Computed values

Task: estimate the r²SCAN+rVV10 result for Ta2WMoP4 (space group P-6m2, hexagonal).
Answer: ΔH_f -0.78 eV per atom

Q: What does vdW-DF3-opt2 give for the (010) surface plane of Ba2In2Bi2P (space group C2/m, monoclinic) (10.8 Å thick)?
A: The vacuum work function is 3.72 eV.

Q: What does r²SCAN+SOC give for a cadmium-for-magnesium substitution in Mg2AuAg (space group P4/mmm, tetragonal) (on 1 of 16 sublattice sites)?
A: The density of states within about 0.4 eV of the Fermi energy is 0.272 states/eV per atom.

Task: estimate the r²SCAN+rVV10 result for a neutral germanium-on-nickel antisite defect (12-fold site) in Ni6Zn2Ge (space group P-62m, hexagonal) (calculated in a cell of 27 atoms).
Answer: density of states within about 0.4 eV of the Fermi energy 0.742 states/eV per atom

Q: What does rVV10 give for an ultrathin sheet of Pd3NiSe8 (space group C2/m, monoclinic) (1-layer-thick film)?
A: The electron affinity is 5.04 eV.

Task: estimate the DFT-HSE06 result for a (100)-oriented film of CaAuGa (about 8 Å thick, orientation given in the ordered crystal's axes, with strontium in place of the outermost calcium).
Answer: computed bandgap energy 0.00 eV

Q: What does vdW-DF give for a neutral vacant carbon site (site 1 of 2) in Y8C4Bi (space group C2/m, monoclinic) (calculated in a cell of 26 atoms)?
A: The density of states within about 0.4 eV of the Fermi energy is 0.825 states/eV per atom.

Task: estimate the HISS result for a neutral Ru vacancy in KRuO3 (space group R-3) (70-atom cell) (remark: doubtful: the cells may differ in a second way, such as a distortion that only some of them made, so their differences needn't come from the stated change).
Answer: density of states within about 0.4 eV of the Fermi energy 0.145 states/eV per atom

Task: estimate the DFT-HSE06 result for a calcium-for-magnesium substitution in Sr3Mg2Cu2As4 (space group P-3m1, trigonal) (on 1 of 8 sublattice sites).
Answer: ΔE_sub -0.02 eV

Q: What does DFT-PBEsol give for Rh5CuAl6 (space group Immm, orthorhombic)?
A: The density of states within about 0.4 eV of the Fermi energy is 0.349 states/eV per atom, the isotropic shear modulus μ (Hill approximation) is 79.06 GPa, the aggregate Young's modulus Y (VRH) is 209.1 GPa, the ν (Hill average) is 0.323, the longitudinal acoustic velocity (polycrystalline average) is 6.223 km/s and the v_t (polycrystal) is 3.184 km/s.

Task: estimate the HSEsol result for D022 TaPd3 (space group I4/mmm).
Answer: density of states within about 0.4 eV of the Fermi energy 0.270 states/eV per atom

Task: estimate the DFT-r2SCAN result for a neutral tin-on-sulfur antisite defect (next to 1 Sn and 2 Zr) in SnZr2MoS8 (space group C2/m, monoclinic) (calculated in a cell of 24 atoms).
Answer: density of states within about 0.4 eV of the Fermi energy 0.266 states/eV per atom

Task: estimate the DFT-r2SCAN result for TaRu2Ge (space group I4/mmm).
Answer: density of states within about 0.2 eV of the Fermi energy 0.349 states/eV per atom and mean Fermi velocity ⟨v_F⟩ 5.258 10⁵ m/s

Task: estimate the DFT-r2SCAN result for the (11-20) surface plane of PtCu2 (space group P-3m1, trigonal) (6.7 Å thick).
Answer: vacuum work function 4.57 eV

Task: estimate the DFT-r2SCAN result for the (001) surface plane of γ-MnO2 (space group C2/m, monoclinic) (19.6 Å thick) (remark: not the ground state).
Answer: E_surf 0.98 J/m2

Task: estimate the DFT-r2SCAN result for Pt2Co5Al7 (space group P2/m, monoclinic).
Answer: ΔH_f -0.71 eV per atom